{"compound": "Ag substituting for Ru at the Σ3 (112)[1-10] symmetric tilt grain boundary in CsCl-type RuAl", "system": "1.15 solute atoms per nm²", "method": "PBEsol", "remark": "not checked against measurements; the solute's site lies off the boundary plane", "E_seg (best site, relative to the matching site in bulk RuAl, negative if bound) [eV]": -0.07}
{"compound": "tetragonal (P42/nmc) HfO2 with uncompensated O vacancies on 6.25% of the O sites", "system": "unstrained Hf32O60 supercell", "method": "r2SCAN+rVV10", "remark": "the tetragonal cell is distorted, and is tetragonal only on average", "mean qB(Hf) [e]": 2.58, "mean qB(O) [e]": -1.38}
{"compound": "polar Pca2₁ ZrO2 containing Y on 6.25% of cation sites together with compensating O-site vacancies on 1.56% of O sites", "system": "biaxially strained (+3%) (001) film, one Zr30Y2O63 special quasi-random supercell, monodomain state, direction 1 the long axis and direction 3 the polar axis, with P measured from fluorite", "method": "r2SCAN+rVV10", "remark": "not checked against measurements", "piezoelectric coefficient e33 [C/m2]": -2.42, "piezoelectric coefficient e31 [C/m2]": -3.64, "piezoelectric coefficient e32 [C/m2]": -2.41, "piezoelectric coefficient e15 [C/m2]": -0.66, "piezoelectric coefficient e24 [C/m2]": 0.39}
{"compound": "interstitial O atom in the vicinity of the a-Al2O3/a-InGa3Zn2O8 interface", "system": "6.4 Å into the amorphous InGa3Zn2O8 from interface 2, bonded to 1 O at charge +2, bonded to 1 Ga + 2 In + 1 Zn at charge -2", "method": "HSE06", "remark": "one site in one model; the defect moves or rebonds away from this site", "M_tot (spin) for charge state -1 [μ_B]": 1, "minimum bond length at the O atom (O–Ga bond), charge state -1 [Å]": 1.917, "Q(O) from IAO analysis, charge state -1 [e]": -0.90, "max. Hirshfeld spin per atom (O, q = -1) [μ_B]": 0.84}